{"compound": "MnTa4C2S4", "space_group": "R-3m", "method": "r2SCAN+rVV10", "E_form [eV/atom]": -1.00}
{"compound": "monoclinic Mg2Au5 intermetallic", "space_group": "C2/c, #15", "method": "DFT (r2SCAN)", "E_form [eV/atom]": -0.40}
{"compound": "Cu2MoBr6", "space_group": "R-3", "method": "r2SCAN+D4", "E_form [eV/atom]": -0.53}
{"compound": "cubic Mg2GeO4", "space_group": "Fd-3m, #227", "method": "DFT (r2SCAN)", "E_form [eV/atom]": -2.57}
{"compound": "cubic cadmium rhodium oxide (CdRh2O4)", "space_group": "Fd-3m, #227", "method": "DFT (r2SCAN)", "E_form [eV/atom]": -1.05}
{"compound": "trigonal CaGe4O9", "space_group": "P321, #150", "method": "hybrid DFT (HSE06)", "E_form [eV/atom]": -1.92}
{"compound": "tetragonal holmium scandium telluride (HoScTe)", "space_group": "P4/nmm, #129", "method": "r2SCAN+rVV10", "E_form [eV/atom]": -1.02}
{"compound": "cubic yttrium scandium oxide (YSc3O6)", "space_group": "Ia-3, #206", "method": "SCAN", "E_form [eV/atom]": -3.87}
{"compound": "cubic zirconium boride (ZrB12)", "space_group": "Fm-3m, #225", "method": "r2SCAN+rVV10", "E_form [eV/atom]": -0.23}
{"compound": "La8Hf15FeIr16", "space_group": "P-4m2", "method": "DFT (PBEsol)", "E_form [eV/atom]": -0.72}
{"compound": "cubic ordered Hg0.25Cd0.75Se", "space_group": "P-43m, #215", "method": "hybrid DFT (HSE06)", "E_form [eV/atom]": -0.65}
{"compound": "Hg3BeTe4", "space_group": "I-42m", "method": "r2SCAN+rVV10", "E_form [eV/atom]": -0.22}